Computed values

crystal & symmetry & case & method & remark & highest zone-center phonon [cm⁻¹] \\
\hline
Mo-Mn-Al compound MoMnAl & I4mm & - & DFT-HSE06 & without LO-TO splitting & 384 \\
scandium gallium tungsten oxide (ScGaWO$_{6}$) & P$\bar{3}$1c & - & DFT-r2SCAN & without LO-TO splitting & 820 \\
Ca-La-In compound CaLaIn$_{4}$ & Imm2 & -1% [100] uniaxial strain & PET-MAD-S 1.6 (machine-learned potential) & without LO-TO splitting & 165 \\
RbCeS2 & R-3m & +2.4% uniaxial strain along [1-100] & DFT-PBEsol & without LO-TO splitting & 238 \\
rhodium palladium zinc germanide (RhPdZnGe) & P4mm & - & PET-OMat-S (machine-learned potential) & without LO-TO splitting & 197 \\
Mg-Ni-Au compound Mg$_{2}$NiAu & Fm$\bar{3}$m & - & DFT-r2SCAN & without LO-TO splitting & 298 \\
Cu3Au-type Ir$_{3}$Zr & - & - & DFT-PBEsol & without LO-TO splitting & 211 \\
ZrGa2Al & P4/mmm & - & DFT-PBEsol & without LO-TO splitting & 294 \\